Computed values

formula & system & method & formation enthalpy [eV] \\
\hline
loellingite iron diarsenide & neutral Li interstitial defect (Li_i), 24-atom cell, As-rich & PET-OMat-S (machine-learned potential) & 1.0 \\